Computed values

- Ge$_{2}$SnClF$_{7}$ (space group Cm, monoclinic): vdW-DF-cx energy of mixing from Ge2SnF8 and Ge2SnCl8 in the C2/m structure 25.33 meV/atom
- Fe3Co2Ni5 (space group P2/m): MACE-MPA-0 (machine-learned potential) energy of formation -0.04 eV per atom